Computed values

With DFT (PBEsol), we obtain for BaSrTaNbO₇ [P1] (remark: doubtful: it relaxed to a cell whose proportions differ from the given one's by over 8%) a longitudinal sound velocity v_l (polycrystalline) of 4.609 km/s, a speed of sound (shear waves, polycrystal) of 1.992 km/s and an elastic Debye temperature θ_D of 253.1 K.
Calculations on Sc₂Ni₂Ge [Immm] (+3% isotropic strain within the (010) plane) with HSE06 hybrid DFT yield a calculated band gap of 0.00 eV.
Calculations on CaNiSn₂Ge [I4mm] with r2SCAN+rVV10 yield a formation energy per atom of -0.41 eV atom⁻¹.
Calculations on BaPbCdO2Cl2 [Cm] (on the lattice of SrPbCdO2Cl2) with HSE06 hybrid DFT yield a calculated direct band gap of 3.913 eV.
Calculations on Mg2Sb2O7 [C2/m] with MACE-MPA-0 (machine-learned potential) yield a bulk modulus B_0 of 84 GPa.
Calculations on In₂BAlSb₄ [Pm] with r2SCAN meta-GGA yield a D_calc of 5.359 g/cc, an average nearest-neighbor distance of 2.531 Å, a unit-cell parameter a of 7.538 Å, a b-axis lattice constant of 4.329 Å, a lattice parameter c of 7.604 Å and a conventional unit-cell parameter β of 109.6 deg.
With r2SCAN meta-GGA, we obtain for TaNb₂MoP₄ [Pmm2] a λ_e-ph of 0.280 and an electronic MFP λ_e (T = 300 K) of 6.714 nm.
Calculations on ScPt₈ [I4/mmm] with r2SCAN-L yield an electronic density of states near the Fermi level (within about 0.2 eV) of 1.004 states/eV per atom.
With r2SCAN+D3(BJ), we obtain for Ti2SnS3Se3 [P3m1] a D_calc of 4.622 g/cc, an average nearest-neighbor distance of 2.524 Å, a unit-cell parameter a of 3.562 Å, a lattice parameter c of 17.90 Å and an average nearest-neighbor distance at the 6-coordinate Ti site of 2.528 Å.
With HSE06 hybrid DFT, we obtain for Pt₂CdCu [P4/mmm] an electronic density of states near the Fermi level (within about 0.2 eV) of 0.281 states/eV per atom and an average v_F of 10.57 10⁵ m/s.
Calculations on TiIrP [F-43m] with DFT (PBEsol) (remark: without LO-TO splitting) yield an ω_max(Γ) of 292 cm-1.
With BEEF-vdW, we obtain for InAlN₂ [I-42d] (-1% uniaxial strain parallel to [001]) an E_strained − E_unstrained of 0.501 meV/atom and a uniaxial stress (tension positive) of -1.164 GPa.